DFT results

Compound, System, Method, Remark, Result
a-InGaZnO4 obtained at a quenching rate of 3 K ps⁻¹, "In atom (bonded to 5 O; 3.92 Å from the defect) at an O vacancy holding one H (charge +1; as H on metal; the missing O was bonded to 2 In and 1 Zn; nearest metals Zn at 1.8 Å, In at 2.1 Å, In at 2.1 Å, Ga at 3.3 Å and Zn at 3.5 Å)", DFT-r2SCAN, "not checked against measurements; a learned potential made the glass; without the cell's charged background, about 0.2 eV higher per unit of positive charge; with the core hole its sign may differ", initial-state In 1s core-level binding energy shift relative to the In average in the defect-free film -0.06 eV; initial-state chemical shift of the In 1s XPS binding energy from the same atom's defect-free value 0.17 eV
In-Zn-O in the amorphous phase (In:Zn at. ratio 2:1), "In atom (bonded to 6 O; 3.75 Å from the defect) at an O vacancy holding one H (charge +1; as H on metal; the missing O was bonded to 2 In and 2 Zn; nearest metals In at 2.1 Å, Zn at 2.2 Å, Zn at 2.6 Å, In at 2.6 Å and Zn at 3.3 Å)", DFT-r2SCAN, "not checked against measurements; a learned potential made the glass; without the cell's charged background, about 0.2 eV higher per unit of positive charge; with the core hole its sign may differ", initial-state In 1s core-level binding energy shift relative to the In average in the defect-free film 0.06 eV; initial-state chemical shift of the In 1s XPS binding energy from the same atom's defect-free value 0.14 eV
amorphous In-Ga-Zn oxide (In:Ga:Zn = 10:1:1), "In atom (bonded to 5 O; 3.85 Å from the defect) at interstitial H (charge +1; as a hydroxyl; nearest metals In at 2.6 Å, In at 2.7 Å, In at 2.8 Å, Ga at 3.0 Å and In at 3.2 Å)", DFT-r2SCAN, "not checked against measurements; a learned potential made the glass; without the cell's charged background, about 0.2 eV higher per unit of positive charge; with the core hole its sign may differ", initial-state In 1s core-level binding energy shift relative to the In average in the defect-free film 0.10 eV; initial-state chemical shift of the In 1s XPS binding energy from the same atom's defect-free value 0.01 eV
amorphous In-Ga-Zn oxide (In:Ga:Zn = 2:1:1), "In atom (neighbours O at 2.05, 2.06, 2.10, 2.26 and 2.27 Å; nearest metal Ga at 3.20 Å), defect-free, quenched sample 1", DFT-r2SCAN, not checked against measurements; a learned potential made the glass, initial-state In 1s core-level binding energy shift relative to the In average in the defect-free film 0.14 eV
In-Ga-O in the amorphous phase (In:Ga at. ratio 3:1), "In atom (bonded to 6 O; 2.21 Å from the defect) at an O vacancy (charge +2; the missing O was bonded to 4 In and 1 Ga; nearest metals Ga at 2.2 Å, In at 2.2 Å, In at 2.4 Å, In at 2.5 Å and In at 2.6 Å)", DFT-r2SCAN, "not checked against measurements; a learned potential made the glass; includes a lasting rearrangement of the glass; without the cell's charged background, about 0.2 eV higher per unit of positive charge; with the core hole its sign may differ", initial-state In 1s core-level binding energy shift relative to the In average in the defect-free film 0.68 eV; initial-state chemical shift of the In 1s XPS binding energy from the same atom's defect-free value 0.34 eV
amorphous In-Ga-Zn oxide (In:Ga:Zn = 1:2:1), "In atom (bonded to 5 O; 3.07 Å from the defect) at interstitial H (charge +1; as a hydroxyl; nearest metals Ga at 2.4 Å, Ga at 2.4 Å, Zn at 2.4 Å, Ga at 2.7 Å and Zn at 2.9 Å)", DFT-r2SCAN, "not checked against measurements; a learned potential made the glass; without the cell's charged background, about 0.2 eV higher per unit of positive charge; with the core hole its sign may differ", initial-state In 1s core-level binding energy shift relative to the In average in the defect-free film -0.20 eV; initial-state chemical shift of the In 1s XPS binding energy from the same atom's defect-free value 0.19 eV
"In-Ga-Zn oxide (amorphous, 4:2:3 metal atomic ratio)", "In atom (bonded to 5 O; 3.75 Å from the defect) at interstitial H (charge +1; as a hydroxyl; nearest metals Zn at 2.4 Å, In at 2.5 Å, Zn at 2.5 Å, In at 2.6 Å and In at 2.6 Å)", DFT-r2SCAN, "not checked against measurements; a learned potential made the glass; without the cell's charged background, about 0.2 eV higher per unit of positive charge; with the core hole its sign may differ", initial-state In 1s core-level binding energy shift relative to the In average in the defect-free film 0.34 eV; initial-state chemical shift of the In 1s XPS binding energy from the same atom's defect-free value 0.25 eV
In-Zn-O in the amorphous phase (In:Zn at. ratio 5:1), "In atom (bonded to 5 O and 1 H; to 6 O without the defect; 2.03 Å from the defect) at interstitial H (charge -1; as H on metal; nearest metals In at 1.9 Å, In at 2.0 Å, In at 2.7 Å, In at 2.9 Å and In at 3.4 Å)", DFT-r2SCAN, "not checked against measurements; a learned potential made the glass; usually not the lowest form at this charge; includes a lasting rearrangement of the glass; without the cell's charged background, about 0.2 eV higher per unit of positive charge; with the core hole its sign may differ", initial-state In 1s core-level binding energy shift relative to the In average in the defect-free film 0.63 eV; initial-state chemical shift of the In 1s XPS binding energy from the same atom's defect-free value 0.25 eV
amorphous In2O3, "In atom (neighbours O at 2.02, 2.10, 2.14 and 2.22 Å; H at 1.82 Å; nearest metal In at 3.23 Å; 1.82 Å from the defect) at interstitial H (charge -1; as H on metal; nearest metals In at 1.8 Å, In at 1.9 Å, In at 3.2 Å, In at 3.3 Å and In at 3.4 Å)", DFT-r2SCAN, "not checked against measurements; a learned potential made the glass; usually not the lowest form at this charge; includes a lasting rearrangement of the glass; without the cell's charged background, about 0.2 eV higher per unit of positive charge; with the core hole its sign may differ", initial-state In 1s core-level binding energy shift relative to the In average in the defect-free film 0.06 eV; initial-state chemical shift of the In 1s XPS binding energy from the same atom's defect-free value -0.09 eV
amorphous In-Zn oxide (In:Zn = 1:1), "In atom (bonded to 6 O; 3.94 Å from the defect) at interstitial H (charge +1; as a hydroxyl; nearest metals Zn at 2.4 Å, In at 2.5 Å, Zn at 2.6 Å, In at 2.6 Å and In at 2.7 Å)", DFT-r2SCAN, "not checked against measurements; a learned potential made the glass; without the cell's charged background, about 0.2 eV higher per unit of positive charge; with the core hole its sign may differ", initial-state In 1s core-level binding energy shift relative to the In average in the defect-free film 0.06 eV; initial-state chemical shift of the In 1s XPS binding energy from the same atom's defect-free value 0.02 eV
"In-Ga-Zn oxide (amorphous, 3:1:1 metal atomic ratio)", "In atom (neighbours O at 2.10, 2.14, 2.20 and 2.28 Å; H at 1.81 Å; nearest metal Zn at 2.92 Å; 1.81 Å from the defect) at interstitial H (charge -1; as H on metal; nearest metals In at 1.8 Å, Ga at 1.9 Å, In at 2.8 Å, In at 3.0 Å and In at 3.2 Å)", DFT-r2SCAN, "not checked against measurements; a learned potential made the glass; usually not the lowest form at this charge; without the cell's charged background, about 0.2 eV higher per unit of positive charge; with the core hole its sign may differ", initial-state In 1s core-level binding energy shift relative to the In average in the defect-free film 0.01 eV; initial-state chemical shift of the In 1s XPS binding energy from the same atom's defect-free value -0.17 eV